Simulation summary

When an As vacancy (V_{As}) in cubic GaAs (charge 0, spin 1/2, about Cs symmetry) is calculated with DD-PBE0 on HSE06 geometries (remark: this charge is never the stable one), the total spin population on the As atoms is 0.35 electrons and the total spin population on the Ga atoms is 0.65 electrons.
When an As-for-O substitution (As_{O}) in monoclinic HfO2 (charge 0, spin 1/2, on the O site with 3 Hf at a mean 2.08 Å, about C1 symmetry) is calculated with r2SCAN on HSE06 geometries (remark: this charge is never the stable one), the total spin population on the As atoms is 0.56 electrons, the total spin population on the Hf atoms is 0.11 electrons and the total spin population on the O atoms is 0.33 electrons.
We ran r2SCAN on HSE06 geometries on the As-Zn pair (As_{Si}–Zn_{Si}) in diamond cubic Si (Fd-3m) (charge 0, spin 1/2, about Cs symmetry) and found that its total spin population on the As atoms is 0.00 electrons, its total spin population on the Si atoms is 0.89 electrons and its total spin population on the Zn atoms is 0.10 electrons.
We ran PBEsol on HSE06 geometries on an As-for-O substitution (As_{O}) in wurtzite ZnO (charge +1, spin 1, about C1 symmetry) and found that its total spin population on the As atoms is 0.93 electrons, its total spin population on the O atoms is 0.67 electrons and its total spin population on the Zn atoms is 0.40 electrons.